| crystal | space group | case | method | result |
|---|---|---|---|---|
| InAl₃As₂SbP | Pm | - | PET-MAD-S 1.6 (machine-learned potential) | min. optical phonon freq. at Γ (imag. as negative) 45.26 cm-1 |
| In₆PAs₄Sb | P3m1 | - | r²SCAN | min. optical phonon freq. at Γ (imag. as negative) 26.36 cm-1 |
| cadmium tin nitride (CdSnN₂) | I4̄2d | - | optB88-vdW | min. optical phonon freq. at Γ (imag. as negative) 100.5 cm-1 |
| Zn₃PI₃ | Pm | - | r2SCAN+D4 | min. optical phonon freq. at Γ (imag. as negative) 39.04 cm-1; mean high-frequency relative permittivity 5.443; orientationally averaged refractive index in the long-wavelength limit 2.333 |
| ZrIrAuIn | F4̄3m | - | MACE-MPA-0 (machine-learned potential) | min. optical phonon freq. at Γ (imag. as negative) 26.70 cm-1 |
| Hg₃NBr₃ | Pm | cell parameters taken from Hg₃NI₃ | PBEsol | min. optical phonon freq. at Γ (imag. as negative) 16.91 cm-1 |
| CdHgBe₂Te₄ | P3m1 | - | PET-MAD-S 1.6 (machine-learned potential) | min. optical phonon freq. at Γ (imag. as negative) 22.25 cm-1 |
| Ba₄As₂HBr | R3̄m | under biaxial strain of -1.5% in the (0001) plane | r²SCAN | min. optical phonon freq. at Γ (imag. as negative) 30.14 cm-1; mean high-frequency relative permittivity 5.822; orientationally averaged refractive index in the long-wavelength limit 2.413 |